Calculated properties

Calculations on YScSn in P4/nmm with r2SCAN+rVV10 yield a near-Fermi-level density of states (DOS, window half-width ≈ 0.2 eV) of 0.719 states/eV per atom.
With r2SCAN meta-GGA, we obtain for the (110) surface of Ta₅W₃ in P4/mmm (film 11.4 angstroms in thickness) a near-Fermi-level density of states (DOS, window half-width ≈ 0.2 eV) of 0.829 states/eV per atom.
Calculations on the (110) surface of MnPd2Sn in Fm-3m (8.9 Å film) with r2SCAN+rVV10 yield a near-Fermi-level density of states (DOS, window half-width ≈ 0.2 eV) of 0.444 states/eV per atom and a maximum site-projected spin moment of 4.470 μB.
With HSEsol, we obtain for the (100) surface of Ba2Sr6Ca in C2/m (12.6 Å film) (remark: doubtful) a near-Fermi-level density of states (DOS, window half-width ≈ 0.2 eV) of 1.266 states/eV per atom.
Calculations on the (110) surface of HfTi₄C₅ in I4/mmm (film 8.7 angstroms in thickness) with OFR2 yield a near-Fermi-level density of states (DOS, window half-width ≈ 0.2 eV) of 0.165 states/eV per atom.
Calculations on a (0001) slab of Ti₃W₄ (film thickness ~13 Å, {111}-oriented with respect to the parent cubic axes, Ta in place of the outermost W) with HSE06 hybrid DFT yield a near-Fermi-level density of states (DOS, window half-width ≈ 0.2 eV) of 0.925 states/eV per atom.
With HSE03, we obtain for the (101̄0) surface of AuZn₅ in P6̄2m (film 16.5 angstroms in thickness) a near-Fermi-level density of states (DOS, window half-width ≈ 0.2 eV) of 0.179 states/eV per atom.
With r2SCAN meta-GGA, we obtain for the (100) surface of RbCuF₃ in I4/mcm (film 8.8 angstroms in thickness) a near-Fermi-level density of states (DOS, window half-width ≈ 0.2 eV) of 0.249 states/eV per atom.